Simulation summary

HSE06 on r2SCAN geometries run on amorphous oxide of In and Ga in the atomic ratio 1:1, O atom (bonded to 2 In and 2 Ga; 2.67 Å from the defect) at an O vacancy holding two H (charge 0; as two H on metals; the missing O was bonded to 3 Ga; nearest metals Ga at 1.6 Å, Ga at 2.1 Å, Ga at 2.4 Å, In at 3.3 Å and Ga at 3.4 Å) (remark: such values missed their lab check; a learned potential made the glass; includes a lasting rearrangement of the glass) finished: electric quadrupole coupling constant C_Q of the O-17 nucleus = 2.98 MHz
LAK on r2SCAN geometries run on amorphous In-Ga-Zn-O (In:Ga:Zn = 2:3:1), O atom (bonded to 3 Ga; 2.90 Å from the defect) at an O vacancy (charge 0; the missing O was bonded to 2 In and 2 Ga; nearest metals Ga at 1.6 Å, In at 1.8 Å, In at 2.5 Å, Ga at 2.8 Å and Zn at 2.9 Å) (remark: such values missed their lab check; a learned potential made the glass) finished: electric quadrupole coupling constant C_Q of the O-17 nucleus = 5.04 MHz
HSE06 on r2SCAN geometries run on amorphous In-Zn oxide (In:Zn = 1:1), O atom (bonded to 1 In and 3 Zn at 1.91 to 2.21 Å), defect-free, quenched sample 5 (remark: such values missed their lab check; a learned potential made the glass) finished: electric quadrupole coupling constant C_Q of the O-17 nucleus = 2.14 MHz
HSE06 on r2SCAN geometries run on amorphous In-Ga-Zn-O (In:Ga:Zn = 3:2:1), O atom (bonded to 1 In, 1 Ga and 1 Zn; 3.42 Å from the defect) at interstitial H (charge -1; as H on metal; nearest metals Zn at 1.8 Å, In at 1.9 Å, Ga at 2.6 Å, Ga at 3.0 Å and In at 3.0 Å) (remark: such values missed their lab check; a learned potential made the glass; usually not the lowest form at this charge) finished: electric quadrupole coupling constant C_Q of the O-17 nucleus = 5.52 MHz